DFT results

Q: What does r²SCAN+rVV10 give for K2CmCl5 [Pnma]?
A: The mean Bader charge (K) is 0.86 e, the mean Bader charge (Cm) is 2.06 e and the mean Bader charge (Cl) is -0.76 e.

Task: estimate the r²SCAN+rVV10 result for Cs2Mg3Te4 [#72].
Answer: mean Bader basin volume (Cs) 40.3 Å³, mean Bader basin volume (Mg) 7.4 Å³ and mean Bader basin volume (Te) 58.4 Å³

Task: estimate the DFT (r2SCAN) result for Ti3TaFe2 [P4/mmm].
Answer: nearest neighbours (Ti–Fe) 2.54 Å and nearest neighbours (Ti–Ta) 2.90 Å

Q: What does DFT (r2SCAN) give for Pt7Zn [#225]?
A: The colour CIELAB (L*) is 88, the colour CIELAB (a*) is 2, the colour CIELAB (b*) is 7 and the colour CIELAB (C*) is 7.

Q: What does r²SCAN+rVV10 shifted to the HSE06 gap give for AgAlFr2I6 [#225]?
A: The direct absorption at 589 nm is 4.3 per μm and the efficiency of an ideal solar cell 0.5 μm thick by direct absorption is 18.1 %.

Task: estimate the DFT (r2SCAN) result for CoFeSn2 [#10].
Answer: volume 17.7 Å³ per atom

Q: What does r²SCAN+rVV10 shifted to the HSE06 gap give for silver hexafluorophosphate [#166]?
A: The refractive index at long wavelengths is 1.49, the electronic permittivity is 2.22, the refractive index at 589 nm is 1.50, the birefringence at long wavelengths is 0.010, the birefringence at 589 nm is 0.010 and the Abbe number is 110.

Q: What does DFT (r2SCAN) give for PdSb2Zr6 [#189]?
A: The elastic constant (C11) is 209 GPa, the elastic constant (C12) is 86.8 GPa, the elastic constant (C13) is 83.6 GPa, the elastic constant (C33) is 173 GPa and the elastic constant (C44) is 75.6 GPa.

Task: estimate the hybrid DFT (HSE06) result for Ag3SbSe3 [P21/c].
Answer: computed band gap 1.77 eV

Q: What does DFT (r2SCAN) give for Ge3InPt4Y2 [#115]?
A: The nearest neighbours (Pt–Ge) is 2.39 Å, the nearest neighbours (Pt–In) is 2.67 Å and the nearest neighbours (Y–Ge) is 3.17 Å.

Q: What does DFT (r2SCAN) give for Dy3LaS6 [#11]?
A: The distance to the next valence band is 0.36 eV.

Task: estimate the DFT (r2SCAN) result for NbSn2Ta4 [#166].
Answer: mean Bader basin volume (Ta) 17.9 Å³, mean Bader basin volume (Nb) 16.9 Å³ and mean Bader basin volume (Sn) 21.6 Å³

Q: What does DFT (r2SCAN) give for Ga5La2Pd4 [#69]?
A: The nearest neighbours (Pd–Ga) is 2.52 Å and the nearest neighbours (La–Pd) is 3.13 Å.

Task: estimate the r²SCAN+rVV10 result for AuBr2HRb4 [#10].
Answer: energy above hull 58 meV/atom, cohesive energy 2.62 eV/atom, density 3.87 g/cm³ and formation energy with spin-orbit coupling -1.051 eV/atom

Q: What does hybrid DFT (HSE06) give for AuBr4Fe [#112]?
A: The computed least direct gap is 2.12 eV and the computed band gap with spin-orbit coupling is 1.81 eV.

Q: What does DFT (r2SCAN) give for Cu13Fe2Ge2S16 [#215]?
A: The electrons per atom (filled shells, Ge 4p) is 2.1, the electrons per atom (filled shells, S 3p) is 4.8 and the band centre from the Fermi level (filled shells, S 3p) is -3.93 eV.